Computed values

A neutral Al vacancy in Pd4In3Al (space group R3) (32-atom cell, from the pure elements) was studied in DFT-PBEsol (remark: doubtful), where its formation energy equals 2.81 eV.
Within SevenNet-l3i5 (machine-learned potential), a neutral O interstitial in MgAu4CuAl2 (space group R-3m) (32-atom cell, from the pure elements) is found to have a formation energy of -2.36 eV.
A neutral Zn interstitial in ZnCr2Te4 (space group Fd-3m) (28-atom cell, from the pure elements) was studied in BEEF-vdW (remark: doubtful: it includes the strain energy of another functional's geometry), where its formation energy equals 1.34 eV.
Within DFT-r2SCAN, a neutral Y vacancy defect (Vac(Y)) (site 2 of 3) in Mg4Y5Ag (space group P4/mmm) (40-atom cell, chemical potentials of the pure elements) is found to have a formation energy of 1.89 eV.
A neutral Pb vacancy defect (Vac(Pb)) (site 2 of 2) in InPb2I5 (space group Fmmm) (32-atom cell, chemical potentials of the pure elements) was studied in DFT-HSE06 (remark: doubtful: it includes the strain energy of another functional's geometry), where its formation energy equals 3.22 eV.
A neutral Ru vacancy defect (Va(Ru)) in V3Ru (space group Fm-3m) (Ru-rich case, periodic cell with 32 atoms) was studied in PET-OMat-S (machine-learned potential), where its formation energy equals 4.12 eV.
Neutral Ta on the Nb site (Ta(Nb)) (site 2 of 4) in HfTaNb6 (space group Amm2) (32-atom cell, chemical potentials of the pure elements) was studied in PET-OMat-S (machine-learned potential), where its formation energy equals 0.02 eV.
A neutral native Se interstitial (Se(i)) in CaLa3Se4 (space group Cmmm) (32-atom cell, chemical potentials of the pure elements) was studied in r2SCAN+D3(BJ)-ATM+SOC (remark: doubtful: it includes the strain energy of another functional's geometry), where its formation energy equals 0.44 eV.
A neutral H interstitial in AgCuSnTe3 (space group P21/m) (24-atom cell, from the pure elements) was studied in r2SCAN-L (remark: doubtful: it includes the strain energy of another functional's geometry), where its formation energy equals 0.39 eV.
A neutral Pd vacancy defect (Vac(Pd)) (12-fold site) in Pd4Sn (space group Fdd2) (Pd-rich case, periodic cell with 30 atoms) was studied in DFT-PBEsol, where its formation energy equals 1.01 eV.
Within mBEEF, neutral interstitial O (O(i)) in SrMgRh4 (space group F-43m) (24-atom cell, chemical potentials of the pure elements) (remark: doubtful: it includes the strain energy of another functional's geometry) is found to have a formation energy of -1.91 eV.
Neutral Ru on the vanadium site (Ru(V)) (next to 8 V) in V7Ru (space group Im-3m) (Ru-rich case, periodic cell with 32 atoms) was studied in DFT-PBEsol, where its formation energy equals -1.43 eV.
A neutral He interstitial in CrMnSb2O8 (space group Cmmm) (24-atom cell, from the pure elements) was studied in DFT-PBEsol (remark: not the ground state), where its formation energy equals 1.70 eV.
A neutral Al vacancy defect (Vac(Al)) (next to 2 As and 2 Sb) in In2Al2AsSb3 (space group P1) (32-atom cell, chemical potentials of the pure elements) was studied in rev-vdW-DF2 (remark: doubtful: it includes the strain energy of another functional's geometry), where its formation energy equals 2.46 eV.
Within DFT-r2SCAN, a neutral Zn vacancy defect (Vac(Zn)) (4-fold site) in Sr2Zn3Ga5 (space group P-4m2) (30-atom cell, chemical potentials of the pure elements) is found to have a formation energy of 0.95 eV.
A neutral Cr-on-Mg antisite in Mg2Cr3GaS8 (space group R-3m) (28-atom cell, from the pure elements) was studied in SevenNet-0 (machine-learned potential) (remark: not the ground state), where its formation energy equals 1.88 eV.